With HSE, we obtain for oxygen-vacancy–fluorine complex near the interface of an amorphous Al2O3 film on amorphous InGaZnO4 (d_int = 1.2 Å (in a-Al2O3, from interface #1)) (remark: one site in one model; includes a wider rearrangement of the stack; a lower structure may be missing; not checked against measurements) a binding energy (positive if bound) relative to interstitial F 4.2 Å into the amorphous Al2O3, Fermi level at the VBM of amorphous InGaZnO4 of 0.80 eV, a binding energy of F relative to interstitial F at 4.2 Å into the amorphous Al2O3, positive for bound, E_F at the a-InGaZnO4 midgap of 0.80 eV and a binding energy versus interstitial F 4.2 Å into amorphous Al2O3, positive if bound, n-type limit with E_F at the a-InGaZnO4 CBM of 0.80 eV.